{"formula": "CdGe6Te7", "sg": "R3m, No. 160", "xc": "phonons at Γ and the response to a field (r2SCAN+rVV10)", "ħω_po [meV]": 16}
{"formula": "β-diarsenic tritelluride", "case": "temperature: 300, bands: hse06, carriers: holes, doping: 19", "xc": "phonons at Γ and the response to a field (r2SCAN+rVV10)", "ħω_po [meV]": 19}
{"formula": "LiAl3GeSb2", "sg": "Imm2, No. 44", "case": "temperature: 300, carriers: holes, doping: 19", "xc": "r²SCAN", "ħω_po [meV]": 39, "longitudinal modulus M passed to AMSET [GPa]": 110}
{"formula": "ThSnNSeI", "sg": "Pmmn, No. 59", "case": "temperature: 600, bands: hse06, carriers: holes, doping: 19", "xc": "phonons at Γ and the response to a field (r2SCAN+rVV10)", "ħω_po [meV]": 23}
{"formula": "BiThNSe2", "sg": "P4/nmm", "case": "temperature: 600, bands: hse06, carriers: electrons, doping: 19", "xc": "phonons at Γ and the response to a field (r2SCAN+rVV10)", "ħω_po [meV]": 21}
{"formula": "In2SnSe4", "sg": "P-3m1", "case": "temperature: 600, bands: hse06, carriers: holes, doping: 19", "xc": "phonons at Γ and the response to a field (r2SCAN)", "ħω_po [meV]": 18}
{"formula": "NaMo2O4", "sg": "P-1, No. 2", "case": "temperature: 900, bands: hse06, carriers: electrons, doping: 19", "xc": "phonons at Γ and the response to a field (r2SCAN)", "ħω_po [meV]": 40}
{"formula": "OsIrAlSi3", "sg": "Aea2, No. 41", "case": "temperature: 300, carriers: holes, doping: 19", "xc": "r²SCAN", "ħω_po [meV]": 46, "longitudinal modulus M passed to AMSET [GPa]": 370}
{"formula": "Ba2HfTe4", "sg": "Pbam, No. 55", "case": "temperature: 900, bands: hse06, carriers: electrons, doping: 19", "xc": "phonons at Γ and the response to a field (r2SCAN+rVV10)", "ħω_po [meV]": 15}
{"formula": "NaSrHgBi", "sg": "P42/mmc, No. 131", "xc": "phonons at Γ and the response to a field (r2SCAN+rVV10)", "ħω_po [meV]": 8}